[r2SCAN+U] CuIrNi2O6 (space group P1): VBM offset between the two spin channels = 0.06 eV, energy of the other spin channel's band edge above the conduction band minimum = 1.00 eV